Computed values

formula  space group  method  remark  result
cubic LiMoOsAl  F-43m, No. 216  MACE-MPA-0 (machine-learned potential)  -  isotropic shear modulus μ (Hill approximation) 96.19 GPa; E_Hill 251.6 GPa; elastic constant C11 302.3 GPa; elastic constant C12 176.5 GPa; elastic constant C44 127.9 GPa; Hill-averaged Poisson ratio 0.308
NbPtAu  Cmcm  SevenNet-l3i5 (machine-learned potential)  -  isotropic shear modulus μ (Hill approximation) 44.02 GPa; E_Hill 122.8 GPa; Hill-averaged Poisson ratio 0.396; longitudinal wave velocity of the polycrystalline aggregate 4.011 km/s; S-wave velocity of the polycrystalline material 1.668 km/s; θD from the mean sound velocity 218.6 K
cubic TiOsRuSi  F-43m, No. 216  LDA  -  isotropic shear modulus μ (Hill approximation) 146.7 GPa; E_Hill 377.6 GPa; elastic constant C11 526.1 GPa; elastic constant C12 179.9 GPa; elastic constant C44 131.3 GPa
CdHg6SeTe2S4  Cm  Stillinger-Weber (force field)  -  isotropic shear modulus μ (Hill approximation) 20.68 GPa; E_Hill 55.25 GPa; highest Γ-point phonon frequency of the simulation cell 343.1 1/cm; CdHg6SeTe6–CdHg6SeS6 mixing energy (Imm2 endmembers as reference) 11.31 meV/atom; Hill-averaged Poisson ratio 0.336; longitudinal wave velocity of the polycrystalline aggregate 3.313 km/s
tetragonal Ga4Al3P7  I-4m2, No. 119  GFN1-xTB (tight binding)  -  isotropic shear modulus μ (Hill approximation) 38.38 GPa; E_Hill 97.15 GPa; elastic constant C11 127.0 GPa; elastic constant C12 28.73 GPa; elastic constant C13 51.61 GPa; elastic constant C33 103.6 GPa
CaTlInPbBr6  R3  PBEsol  -  isotropic shear modulus μ (Hill approximation) 5.15 GPa; E_Hill 14.29 GPa; elastic constant C11 32.19 GPa; elastic constant C12 23.35 GPa; elastic constant C13 17.96 GPa; elastic constant C33 20.53 GPa
orthorhombic La4Y4SnGe3O2  Amm2, No. 38  SevenNet-0 (machine-learned potential)  -  isotropic shear modulus μ (Hill approximation) 17.92 GPa; E_Hill 49.44 GPa; highest Γ-point phonon frequency of the simulation cell 295.0 1/cm; La2Y2Sn2O–La2Y2Ge2O mixing energy (I4/mmm endmembers as reference) -10.73 meV/atom; Hill-averaged Poisson ratio 0.380; longitudinal wave velocity of the polycrystalline aggregate 3.935 km/s
orthorhombic Mn8FeCoPt6  Fmmm, No. 69  PET-OMat-S (machine-learned potential)  not the ground state  isotropic shear modulus μ (Hill approximation) 53.60 GPa; E_Hill 138.1 GPa; highest Γ-point phonon frequency of the simulation cell 261.2 1/cm; Mn4FePt3–Mn4CoPt3 mixing energy (Pmmm endmembers as reference) 1.872 meV/atom; Hill-averaged Poisson ratio 0.289; longitudinal wave velocity of the polycrystalline aggregate 3.804 km/s
orthorhombic Ta3W2Mo  Cmmm, No. 65  EAM (force field)  -  isotropic shear modulus μ (Hill approximation) 97.85 GPa; E_Hill 257.5 GPa; Hill-averaged Poisson ratio 0.316
Nb4AuAlC2  P-6m2  PET-OMat-S (machine-learned potential)  -  isotropic shear modulus μ (Hill approximation) 81.56 GPa; E_Hill 211.0 GPa; elastic constant C11 276.2 GPa; elastic constant C12 94.82 GPa; elastic constant C13 131.0 GPa; elastic constant C33 267.3 GPa
orthorhombic Ba4SeSTe2  Pmm2, No. 25  PET-OMAD-S (machine-learned potential)  -  isotropic shear modulus μ (Hill approximation) 18.96 GPa; E_Hill 48.20 GPa; highest Γ-point phonon frequency of the simulation cell 170.3 1/cm; Ba2SeTe–Ba2STe mixing energy (Pmmn endmembers as reference) 2.555 meV/atom; Hill-averaged Poisson ratio 0.271; longitudinal wave velocity of the polycrystalline aggregate 3.459 km/s
orthorhombic Ti6TaCo5  Immm, No. 71  r2SCAN  doubtful  isotropic shear modulus μ (Hill approximation) 76.28 GPa; E_Hill 195.8 GPa; Hill-averaged Poisson ratio 0.283; longitudinal wave velocity of the polycrystalline aggregate 5.774 km/s; S-wave velocity of the polycrystalline material 3.174 km/s; θD from the mean sound velocity 437.6 K
monoclinic Ga2Al2PSbAs2  Pm, No. 6  PBEsol  -  isotropic shear modulus μ (Hill approximation) 39.26 GPa; E_Hill 98.88 GPa; highest Γ-point phonon frequency of the simulation cell 407.1 1/cm; Ga2Al2PAs3–Ga2Al2PSb3 mixing energy (Pmm2 endmembers as reference) 16.52 meV/atom; Hill-averaged Poisson ratio 0.259; hardness (Vickers, empirical estimate) 5.928 GPa
monoclinic Mg4Pd6SnPb  C2/m, No. 12  PET-OMAD-S (machine-learned potential)  -  isotropic shear modulus μ (Hill approximation) 30.07 GPa; E_Hill 82.41 GPa; highest Γ-point phonon frequency of the simulation cell 273.2 1/cm; Mg2Pd3Sn–Mg2Pd3Pb mixing energy (P-3m1 endmembers as reference) 0.056 meV/atom; Hill-averaged Poisson ratio 0.370; longitudinal wave velocity of the polycrystalline aggregate 4.044 km/s
triclinic V9Te2Se6  P1, No. 1  MACE-MPA-0 (machine-learned potential)  -  isotropic shear modulus μ (Hill approximation) 32.66 GPa; E_Hill 82.46 GPa; highest Γ-point phonon frequency of the simulation cell 233.0 1/cm; V9Se8–V9Te8 mixing energy (P1 endmembers as reference) 13.82 meV/atom; Hill-averaged Poisson ratio 0.263; longitudinal wave velocity of the polycrystalline aggregate 4.006 km/s
Pt5Ni4Cu  P4/mmm  MACE-MPA-0 (machine-learned potential)  -  isotropic shear modulus μ (Hill approximation) 80.11 GPa; E_Hill 213.2 GPa; elastic constant C11 342.9 GPa; elastic constant C12 127.4 GPa; elastic constant C13 174.5 GPa; elastic constant C33 252.7 GPa
monoclinic antimony selenide  C2/m, No. 12  PET-OMat-S+D3(BJ) (machine-learned potential)  -  isotropic shear modulus μ (Hill approximation) 20.07 GPa; E_Hill 51.70 GPa; Hill-averaged Poisson ratio 0.288
tetragonal CaMg4Pd2  P4_2/mnm, No. 136  MACE-MPA-0 (machine-learned potential)  -  isotropic shear modulus μ (Hill approximation) 20.23 GPa; E_Hill 53.70 GPa; elastic constant C11 68.44 GPa; elastic constant C12 41.03 GPa; elastic constant C13 43.21 GPa; elastic constant C33 76.16 GPa
triclinic Ag2AlGaSSe3  P1, No. 1  PET-OMat-S (machine-learned potential)  -  isotropic shear modulus μ (Hill approximation) 18.01 GPa; E_Hill 48.49 GPa; highest Γ-point phonon frequency of the simulation cell 389.9 1/cm; Ag2Al2SSe3–Ag2Ga2SSe3 mixing energy (C2 endmembers as reference) 1.240 meV/atom; Hill-averaged Poisson ratio 0.346; longitudinal wave velocity of the polycrystalline aggregate 3.942 km/s
monoclinic Na2ScSbSe2S2  P2/m, No. 10  PET-OMat-S+D3(BJ) (machine-learned potential)  -  isotropic shear modulus μ (Hill approximation) 30.48 GPa; E_Hill 75.21 GPa; highest Γ-point phonon frequency of the simulation cell 274.8 1/cm; Na2ScSbSe4–Na2ScSbS4 mixing energy (P2/m endmembers as reference) 14.73 meV/atom; Hill-averaged Poisson ratio 0.234; longitudinal wave velocity of the polycrystalline aggregate 4.647 km/s
rhombohedral Ga13CN  R3m, No. 160  r2SCAN  -  isotropic shear modulus μ (Hill approximation) 44.87 GPa; E_Hill 112.7 GPa; Hill-averaged Poisson ratio 0.255; longitudinal wave velocity of the polycrystalline aggregate 5.035 km/s; S-wave velocity of the polycrystalline material 2.886 km/s; θD from the mean sound velocity 356.7 K
tetragonal La2YNi  P4mm, No. 99  PET-OMat-S (machine-learned potential)  -  isotropic shear modulus μ (Hill approximation) 16.76 GPa; E_Hill 43.66 GPa; elastic constant C11 80.28 GPa; elastic constant C12 20.57 GPa; elastic constant C13 24.62 GPa; elastic constant C33 43.56 GPa
monoclinic CdSbP  C2, No. 5  PBEsol  -  isotropic shear modulus μ (Hill approximation) 20.16 GPa; E_Hill 51.80 GPa; Hill-averaged Poisson ratio 0.285; longitudinal wave velocity of the polycrystalline aggregate 3.431 km/s; S-wave velocity of the polycrystalline material 1.882 km/s
monoclinic MoWCo3Pt4  Cm, No. 8  PET-OMat-S (machine-learned potential)  -  isotropic shear modulus μ (Hill approximation) 107.3 GPa; E_Hill 279.5 GPa; highest Γ-point phonon frequency of the simulation cell 226.1 1/cm; W2Co3Pt4–Mo2Co3Pt4 mixing energy (C2/m endmembers as reference) 0.094 meV/atom; Hill-averaged Poisson ratio 0.303; longitudinal wave velocity of the polycrystalline aggregate 4.813 km/s
monoclinic VCo5  C2/m, No. 12  SevenNet-0 (machine-learned potential)  -  isotropic shear modulus μ (Hill approximation) 63.30 GPa; E_Hill 170.3 GPa; highest Γ-point phonon frequency of the simulation cell 247.1 1/cm; Hill-averaged Poisson ratio 0.346; longitudinal wave velocity of the polycrystalline aggregate 5.515 km/s; S-wave velocity of the polycrystalline material 2.679 km/s
NbRhNi  Amm2  MACE-MPA-0 (machine-learned potential)  -  isotropic shear modulus μ (Hill approximation) 71.49 GPa; E_Hill 192.3 GPa; Hill-averaged Poisson ratio 0.345
tetragonal Al2SiTe  I-42d, No. 122  PET-OMAD-S (machine-learned potential)  -  isotropic shear modulus μ (Hill approximation) 26.39 GPa; E_Hill 68.03 GPa; elastic constant C11 77.37 GPa; elastic constant C12 42.48 GPa; elastic constant C13 41.17 GPa; elastic constant C33 78.72 GPa
triclinic Ba4C2N4Br2ICl  P1, No. 1  PET-MAD-S 1.6 (machine-learned potential)  -  isotropic shear modulus μ (Hill approximation) 10.97 GPa; E_Hill 29.56 GPa; highest Γ-point phonon frequency of the simulation cell 1936 1/cm; Ba2CN2BrI–Ba2CN2BrCl mixing energy (Cm endmembers as reference) 5.144 meV/atom; Hill-averaged Poisson ratio 0.347; longitudinal wave velocity of the polycrystalline aggregate 3.364 km/s
orthorhombic MgHgS2  Pmn2_1, No. 31  r2SCAN  -  isotropic shear modulus μ (Hill approximation) 17.77 GPa; E_Hill 48.44 GPa; Hill-averaged Poisson ratio 0.363; longitudinal wave velocity of the polycrystalline aggregate 4.087 km/s; S-wave velocity of the polycrystalline material 1.895 km/s; θD from the mean sound velocity 219.5 K
monoclinic NaAlSe2  C2/m, No. 12  PBEsol  -  isotropic shear modulus μ (Hill approximation) 5.97 GPa; E_Hill 16.28 GPa; Hill-averaged Poisson ratio 0.363; longitudinal wave velocity of the polycrystalline aggregate 3.128 km/s; S-wave velocity of the polycrystalline material 1.451 km/s
monoclinic Sc8Te3Se9  C2, No. 5  MACE-MPA-0 (machine-learned potential)  -  isotropic shear modulus μ (Hill approximation) 29.71 GPa; E_Hill 70.72 GPa; highest Γ-point phonon frequency of the simulation cell 268.5 1/cm; Sc2Te3–Sc2Se3 mixing energy (Fddd endmembers as reference) 11.44 meV/atom; Hill-averaged Poisson ratio 0.190; longitudinal wave velocity of the polycrystalline aggregate 4.088 km/s
orthorhombic Cr2Fe  Fmmm, No. 69  MEAM (force field)  -  isotropic shear modulus μ (Hill approximation) 95.25 GPa; E_Hill 244.2 GPa; Hill-averaged Poisson ratio 0.282; longitudinal wave velocity of the polycrystalline aggregate 6.491 km/s; S-wave velocity of the polycrystalline material 3.577 km/s; θD from the mean sound velocity 520.1 K